DFT results

Crystal & System & Functional & Remark & ⁶⁷Zn NQCC (C_Q) [MHz] & EFG tensor asymmetry \\
\hline
amorphous oxide of Ga and Zn in the atomic ratio 1:5 & Zn atom (with a share of the trapped electrons; neighbours O at 1.94, 2.00 and 2.16 Å; nearest metal Zn at 2.54 Å; 3.7 Å from the defect) at interstitial H (charge -1; as a hydroxyl; nearest metals Zn at 2.4 Å, Zn at 2.4 Å, Zn at 2.6 Å, Zn at 2.6 Å and Zn at 3.3 Å) & HSE06 on r2SCAN geometries & such values missed their lab check; a learned potential made the glass; it may ionize in a larger cell; metals trap two of the electrons, and in HSE06 such forms are almost never as stable as charge +1; includes a lasting rearrangement of the glass & 19.5 & 0.87 \\
non-crystalline InGaZnO4 formed by cooling at 3 kelvin per picosecond & Zn atom (bonded to 4 O; 3.94 Å from the defect) at an O vacancy holding one H (charge -1; as H on metal; the missing O was bonded to 1 Ga and 3 Zn; nearest metals Zn at 2.0 Å, Ga at 2.0 Å, In at 2.1 Å, Zn at 2.8 Å and Ga at 2.9 Å) & r²SCAN & such values missed their lab check; a learned potential made the glass; metals trap two of the electrons, and in HSE06 such forms are almost never as stable as charge +1 & 19.4 & 0.48 \\